Simulation summary

Q: What does LDA give for cubic Al4N3P (P-43m) (under biaxial strain of +2.25% in the (001) plane)?
A: The volume is 12.6 Å³ per atom.

Task: estimate the r2SCAN+rVV10 result for trigonal Ni3Co2Cu (P-3m1).
Answer: volume 10.9 Å³ per atom